DFT results

At the Tersoff (force field) level, zinc blende GaAs (uniaxial strain ε = -2% along [001]) shows a strain energy Es of 2.700 meV/atom and an axial stress under uniaxial loading (tensile positive) of -1.882 GPa.
At the PET-OMat-S (machine-learned potential) level, β-Si3N4 (P63/m) (+0.75% biaxial strain in the (0001) plane) shows a strain energy Es of 1.932 meV/atom and a mean biaxial stress (tension positive) of 3.881 GPa.